HSE06 (partly with r2SCAN force constants) + T-matrix and Boltzmann transport predicts that Feᵢ in 4H-silicon carbide [P6₃mc, hexagonal] (4H structure, charge-neutral defects at 1e20 cm⁻³, 2 unpaired spins each) (remark: the same calculation in r2SCAN missed its lab check; leaves out scattering by the defect's spin or reorientation; from a small supercell, whose images affect the defect strongly) has a lattice thermal conductivity perpendicular to the c axis at 300 K of 158 W m-1 K-1 and a κ_L ∥ c at 300 K of 138 W m-1 K-1.